Calculated properties

rMS-RPBEl gives Mg4Pd3In (P4/mmm) a D(E) averaged from about 0.4 eV below to about 0.4 eV above EF of 0.341 states/eV per atom.

MS0 gives a neutral tungsten vacancy (Vac_{W}) (site 3 of 3) in W₃VS₇Te (#156) (36-atom cell) a D(E) averaged from about 0.4 eV below to about 0.4 eV above EF of 0.159 states/eV per atom, a spin polarisation in the vicinity of the Fermi level of -30.55 %, a net μ_spin per cell of 3.009 μ_B and a highest spin magnetic moment among all atomic sites of 0.944 μ_B.

LDA predicts that lead replacing titanium (Pb_{Ti}) (site 3 of 3) in Hf₂Zr₂Ti₃N₇ (#160) (16.7% Pb) has a D(E) averaged from about 0.4 eV below to about 0.4 eV above EF of 0.317 states/eV per atom.

r²SCAN gives La₃YSi₄ (#38) a D(E) averaged from about 0.4 eV below to about 0.4 eV above EF of 0.652 states/eV per atom, a shear modulus (VRH average) of 50.91 GPa, a Young's modulus E in the Hill approximation of 123.7 GPa, a LaSi–YSi mixing energy (Cmcm endmembers as reference) of 9.751 meV atom⁻¹, a Poisson's ratio (Voigt–Reuss–Hill average) of 0.215 and a longitudinal sound velocity vl (polycrystalline) of 5.220 km/s.

OFR2 predicts that rhodium replacing iridium (Rh_{Ir}) (site 2 of 3) in W₂Ir₅Pt (#38) (1 in 20) has a D(E) averaged from about 0.4 eV below to about 0.4 eV above EF of 0.678 states/eV per atom.

r²SCAN predicts that Sb3Te2 (R-3m) has a D(E) averaged from about 0.4 eV below to about 0.4 eV above EF of 0.486 states/eV per atom.

mBEEF predicts that titanium replacing vanadium (Ti_{V}) in V₂MoB₆ (#191) (1 in 6) has a D(E) averaged from about 0.4 eV below to about 0.4 eV above EF of 0.367 states/eV per atom.

optPBE-vdW gives a neutral platinum vacancy (V_{Pt}) (site 3 of 3) in La₂ScPt₄Al₃ (#115) (30-atom cell) a D(E) averaged from about 0.4 eV below to about 0.4 eV above EF of 0.775 states/eV per atom.

PBEsol gives a neutral Mo vacancy in VMo4Ge3 (C2/c) (32-atom cell) a D(E) averaged from about 0.4 eV below to about 0.4 eV above EF of 0.657 states/eV per atom.

PBEsol gives a neutral copper vacancy (V_{Cu}) in ScPd₄CuGa₂ (#123) (32-atom cell) a D(E) averaged from about 0.4 eV below to about 0.4 eV above EF of 0.508 states/eV per atom.

r²SCAN predicts that neutral nickel on the niobium site (Ni_{Nb}) in Nb₂Ni₃Si (#166) (24-atom cell) has a D(E) averaged from about 0.4 eV below to about 0.4 eV above EF of 0.966 states/eV per atom.

LDA gives osmium replacing iron (Os_{Fe}) in CsCl-type iron monosilicide (12.5% Os) a D(E) averaged from about 0.4 eV below to about 0.4 eV above EF of 0.444 states/eV per atom.

PBEsol gives cobalt replacing ruthenium (Co_{Ru}) in CrRuIr₆ (#123) (1 in 4) (remark: doubtful) a D(E) averaged from about 0.4 eV below to about 0.4 eV above EF of 0.950 states/eV per atom, a spin polarisation in the vicinity of the Fermi level of -1.47 %, a net μ_spin per cell of 2.009 μ_B and a highest spin magnetic moment among all atomic sites of 1.423 μ_B.

LDA predicts that YU₃Bi₄ (#221) has a D(E) averaged from about 0.4 eV below to about 0.4 eV above EF of 2.869 states/eV per atom, a spin polarisation in the vicinity of the Fermi level of 83.80 %, a shear modulus (VRH average) of 29.21 GPa, a Young's modulus E in the Hill approximation of 77.54 GPa, a highest spin magnetic moment among all atomic sites of 2.285 μ_B and a UBi–YBi mixing energy (Fm-3m endmembers as reference) of 5.046 meV atom⁻¹.

PBEsol gives a neutral zirconium vacancy (V_{Zr}) (14-fold site) in Zr₆FeBi₂ (#157) (27-atom cell) a D(E) averaged from about 0.4 eV below to about 0.4 eV above EF of 0.962 states/eV per atom.

HSE12s gives a neutral Ag vacancy in Ag2Cu7 (P-31m) (27-atom cell) a D(E) averaged from about 0.4 eV below to about 0.4 eV above EF of 0.240 states/eV per atom.

rMS-RPBEl gives Mg₂ZrSc₅Ru₄ (#139) a D(E) averaged from about 0.4 eV below to about 0.4 eV above EF of 0.482 states/eV per atom.

r²SCAN predicts that a neutral copper vacancy (V_{Cu}) in Ba₂CuAuO₄ (#123) (32-atom cell) (remark: doubtful) has a D(E) averaged from about 0.4 eV below to about 0.4 eV above EF of 0.551 states/eV per atom, a spin polarisation in the vicinity of the Fermi level of -56.25 % and a net μ_spin per cell of 3.827 μ_B.

revTPSS predicts that CoNi₃Mn₄ (#229) has a D(E) averaged from about 0.4 eV below to about 0.4 eV above EF of 0.485 states/eV per atom, a spin polarisation in the vicinity of the Fermi level of -13.53 % and a highest spin magnetic moment among all atomic sites of 3.512 μ_B.

BEEF-vdW predicts that gold (#229) has a D(E) averaged from about 0.4 eV below to about 0.4 eV above EF of 0.279 states/eV per atom.

PBEsol gives Y₂PdGa₇ (#21) (remark: doubtful: it relaxed to a cell whose proportions differ from the given one's by over 8%) a D(E) averaged from about 0.4 eV below to about 0.4 eV above EF of 0.315 states/eV per atom.

r²SCAN predicts that zinc replacing cobalt (Zn_{Co}) (next to 2 Co, 6 Ni and 4 Pt) in Co₃Pt₂Ni₃ (#115) (1 in 12) has a D(E) averaged from about 0.4 eV below to about 0.4 eV above EF of 0.817 states/eV per atom, a spin polarisation in the vicinity of the Fermi level of -66.25 %, a net μ_spin per cell of 33.75 μ_B and a highest spin magnetic moment among all atomic sites of 2.087 μ_B.

HSE06 predicts that a neutral aluminum vacancy (V_{Al}) in TiCoNi₂Al₄ (#123) (32-atom cell) has a D(E) averaged from about 0.4 eV below to about 0.4 eV above EF of 0.320 states/eV per atom.

r²SCAN gives neutral interstitial barium (Baᵢ) in Ba₂Pt₆GaAs (#166) (30-atom cell) a D(E) averaged from about 0.4 eV below to about 0.4 eV above EF of 0.310 states/eV per atom.

HSE06 predicts that TiV3C2P2 (P3m1) has a D(E) averaged from about 0.4 eV below to about 0.4 eV above EF of 0.275 states/eV per atom.

BLYP predicts that Mn substituting for Ru in RuIr2Cu2Al4 (C2) (1 in 4) has a D(E) averaged from about 0.4 eV below to about 0.4 eV above EF of 0.621 states/eV per atom, a spin polarisation in the vicinity of the Fermi level of 4.56 %, a net μ_spin per cell of 3.001 μ_B and a highest spin magnetic moment among all atomic sites of 1.888 μ_B.

PBEsol gives neutral magnesium on the iridium site (Mg_{Ir}) (site 2 of 2) in ordered Mg₁.₅Zn₀.₅IrSi (#156) (32-atom cell) a D(E) averaged from about 0.4 eV below to about 0.4 eV above EF of 0.204 states/eV per atom.

PBEsol predicts that a neutral tungsten vacancy (Vac_{W}) in V₂WFe (#225) (32-atom cell) (remark: doubtful: the average over energy may be far from the value at the Fermi level itself, and can even change the other way) has a D(E) averaged from about 0.4 eV below to about 0.4 eV above EF of 0.804 states/eV per atom.

AM05 gives Sc₂Mn₂CoAl (#12) a D(E) averaged from about 0.4 eV below to about 0.4 eV above EF of 1.020 states/eV per atom, a spin polarisation in the vicinity of the Fermi level of 0.68 % and a highest spin magnetic moment among all atomic sites of 0.680 μ_B.

r²SCAN predicts that Fe3Co2Ni3B4 (Cm) has a D(E) averaged from about 0.4 eV below to about 0.4 eV above EF of 0.557 states/eV per atom, a spin polarisation in the vicinity of the Fermi level of -47.10 % and a highest spin magnetic moment among all atomic sites of 2.509 μ_B.

r2SCAN+SOC predicts that IrCo₂Cu₂Al₅ (#12) has a D(E) averaged from about 0.4 eV below to about 0.4 eV above EF of 0.457 states/eV per atom.

PBEsol gives a neutral copper vacancy (V_{Cu}) in HfCuAl₂ (#123) (32-atom cell) a D(E) averaged from about 0.4 eV below to about 0.4 eV above EF of 0.399 states/eV per atom.